First-principles data

Calculations on Mg on Hf's site next to Ti on Hf's site in monoclinic HfO2 in P21/c (net spin 0 μB at charge 0 and 1 μB at charge -1, in a metastable form at charge -1) with HSE06 + one-dimensional multiphonon theory (remark: one charge is never the lowest (negative U); such values missed their lab check badly, and real capture can be far faster) yield an electron capture cross-section σn at 300 K via direct multiphonon emission, defect charge q = 0 before capture of 4.5e-17 cm², an electron capture cross-section σn at 150 K via direct multiphonon emission, defect charge q = 0 before capture of 3.6e-17 cm², an electron capture cross-section σn at 450 K via direct multiphonon emission, defect charge q = 0 before capture of 7e-17 cm², an electron capture coefficient Cn at 300 K by direct multiphonon capture, initial charge state 0 of 4.2e-10 cm³/s and a thermal activation energy of σn near 300 K, electron capture at q = 0 of 0.02 eV.
Calculations on the Sn_Ga–N_O center in IGZO in P2/m (cation-ordered cell, O site with 2 Ga + 2 Zn neighbours and average bond length 2.03 Å, M = 1 μB at charge +3, M = 0 μB at charge +2) with DD-r2SCAN + one-dimensional multiphonon theory with HSE06 coupling (remark: one charge is never the lowest (negative U); the pair isn't bound at some charges; the repulsion is overstated; such values missed their lab check badly, and real capture can be far faster) yield a hole-capture cross section of the +2 charge state at 300 K, direct multiphonon process of 8.1e-21 cm².
With HSE06 + one-dimensional multiphonon theory, we obtain for Pd_C in cubic diamond (carbon) (net spin moment: 0 μB for charge +2, 1 μB for charge +1) (remark: other routes probably dominate; such values missed their lab check badly, and real capture can be far faster) a hole-capture cross section of the +1 charge state at 300 K, direct multiphonon process of 9.9e-24 cm², a hole-capture cross section of the +1 charge state at 450 K, direct multiphonon process of 2.4e-22 cm², a hole trapping coefficient at 300 K via direct multiphonon emission, trap charge state +1 prior to capture of 1.5e-16 cm³/s and a local Arrhenius activation energy of the cross-section for capturing a hole at charge +1, near 300 K of 0.20 eV.
With HISS + one-dimensional multiphonon theory with HSE06 coupling, we obtain for the Hᵢ–Y_Zr center in HZO in Pc (net spin moment: 0 μB for charge 0, 1 μB for charge -1) (remark: one charge is never the lowest (negative U); from an extrapolated curve; such values missed their lab check badly, and real capture can be far faster) an electron capture cross-section σn at 300 K via direct multiphonon emission, defect charge q = 0 before capture of 4e-16 cm².
With HSE06 + one-dimensional multiphonon theory, we obtain for As_O in corundum (alumina) (spin-polarized, total moment 0 μB at charge state +3 and 1 μB at charge state +2, not the lowest-energy structure but a metastable one at charge state +3) (remark: it has rearranged away from the named sites; one charge is never the lowest (negative U); the repulsion is overstated; such values missed their lab check badly, and real capture can be far faster) a hole-capture cross section of the +2 charge state at 300 K, direct multiphonon process of 7.8e-23 cm², a hole-capture cross section of the +2 charge state at 150 K, direct multiphonon process of 1e-24 cm², a hole-capture cross section of the +2 charge state at 450 K, direct multiphonon process of 8.5e-22 cm², a hole trapping coefficient at 300 K via direct multiphonon emission, trap charge state +2 prior to capture of 6.2e-16 cm³/s and a local Arrhenius activation energy of the cross-section for capturing a hole at charge +2, near 300 K of 0.16 eV.
With DD-r2SCAN + one-dimensional multiphonon theory with HSE06 coupling, we obtain for B_Si in 3C-silicon carbide (net spin moment: 1 μB for charge 0, 0 μB for charge -1) (remark: such values missed their lab check badly, and real capture can be far faster) an electron capture cross-section σn at 300 K via direct multiphonon emission, defect charge q = 0 before capture of 2.4e-17 cm².
With HISS + one-dimensional multiphonon theory with HSE06 coupling, we obtain for the V_Ga–Be_Ga center in α-gallium nitride (spin-polarized, total moment 1 μB at charge state +1 and 0 μB at charge state 0, not the lowest-energy structure but a metastable one at charge state 0) (remark: the same atoms are lower as another defect; other routes probably dominate; such values missed their lab check badly, and real capture can be far faster) an electron capture cross-section σn at 300 K via direct multiphonon emission, defect charge q = +1 before capture of 6e-20 cm².
Calculations on the Hᵢ–V_Ge center in zinc-blende SiGe (alloy with ordered site occupancy, spin-only moment 0 μ_B at charge state -1, 1 μ_B at charge state -2) with r2SCAN + one-dimensional multiphonon theory with HSE06 coupling (remark: the same atoms are lower as another defect; the spin is unsure; such values missed their lab check badly, and real capture can be far faster) yield an electron capture cross-section σn at 300 K via direct multiphonon emission, defect charge q = -1 before capture of 1.9e-17 cm².
Calculations on Hf on Si's site next to Mg on Si's site in beta-Si3N4 in P63/m (net spin 1 μB at charge +1 and 0 μB at charge 0, in a metastable form at charge 0) with HISS + one-dimensional multiphonon theory with HSE06 coupling (remark: from an extrapolated curve; near or past the s-wave limit, so it only shows fast capture; such values missed their lab check badly, and real capture can be far faster) yield a hole-capture cross section of the 0 charge state at 300 K, direct multiphonon process of 5.7e-14 cm².
With r2SCAN + one-dimensional multiphonon theory with HSE06 coupling, we obtain for Zr on Ga's site next to a vacancy of Ga in beta-Ga2O3 in C2/m (on the Ga site with 4 O neighbours at a mean 1.84 Å and the Ga site with 4 O neighbours at a mean 1.84 Å, net spin 2 μB at charge +2 and 1 μB at charge +1) (remark: the same atoms are lower as another defect; one charge is never the lowest (negative U); the spin is unsure; the pair isn't bound at some charges; one vibration describes it poorly; the host also self-traps holes; from an extrapolated curve; other routes probably dominate; the repulsion is overstated; such values missed their lab check badly, and real capture can be far faster) a hole-capture cross section of the +1 charge state at 300 K, direct multiphonon process of 6.4e-24 cm².
Calculations on O on As's site in zinc-blende GaAs in F-43m (net spin 0 μB at charge +1 and 1 μB at charge 0) with DD-r2SCAN + one-dimensional multiphonon theory with HSE06 coupling (remark: one charge is never the lowest (negative U); near or past the s-wave limit, so it only shows fast capture; such values missed their lab check badly, and real capture can be far faster) yield an electron capture cross-section σn at 300 K via direct multiphonon emission, defect charge q = +1 before capture of 1.3e-12 cm².
With HISS + one-dimensional multiphonon theory with HSE06 coupling, we obtain for Oᵢ in monoclinic zirconia (net spin moment: 1 μB for charge +1, 0 μB for charge 0) (remark: one charge is never the lowest (negative U); one vibration describes it poorly; the host also self-traps holes; such values missed their lab check badly, and real capture can be far faster) a hole-capture cross section of the 0 charge state at 300 K, direct multiphonon process of 3e-15 cm².
With HISS + one-dimensional multiphonon theory with HSE06 coupling, we obtain for Os_In in bixbyite indium oxide in Ia3̄ (In site with O coordination number 6 and average bond distance 2.19 Å, supercell moment 2 μB for charge +3, 3 μB for charge +2, metastable atomic arrangement for charge +2) (remark: from an extrapolated curve; other routes probably dominate; such values missed their lab check badly, and real capture can be far faster) an electron capture cross-section σn at 300 K via direct multiphonon emission, defect charge q = +3 before capture of 2.8e-20 cm².
Calculations on Ge on Si's site next to In on Si's site in diamond cubic Si in Fd-3m (net spin 1 μB at charge 0 and 0 μB at charge -1) with DD-r2SCAN + one-dimensional multiphonon theory with HSE06 coupling (remark: from an extrapolated curve; near or past the s-wave limit, so it only shows fast capture; such values missed their lab check badly, and real capture can be far faster) yield a hole-capture cross section of the -1 charge state at 300 K, direct multiphonon process of 3.7e-14 cm².
Calculations on Hg_Ti in antiferrodistortive strontium titanate (spin-polarized, total moment 0 μB at charge state 0 and 1 μB at charge state -1, not the lowest-energy structure but a metastable one at charge state 0) with DD-r2SCAN + one-dimensional multiphonon theory with HSE06 coupling (remark: one charge is never the lowest (negative U); depends on the cell's size; may include a distortion of the host itself; such values missed their lab check badly, and real capture can be far faster) yield an electron capture cross-section σn at 300 K via direct multiphonon emission, defect charge q = 0 before capture of 1.3e-18 cm².
Calculations on Tc_Al in 2H-aluminum nitride (spin-polarized, total moment 4 μB at charge state 0 and 5 μB at charge state -1, not the lowest-energy structure but a metastable one at charge state 0) with DD-r2SCAN + one-dimensional multiphonon theory with HSE06 coupling (remark: such values missed their lab check badly, and real capture can be far faster) yield an electron capture cross-section σn at 300 K via direct multiphonon emission, defect charge q = 0 before capture of 3.7e-22 cm².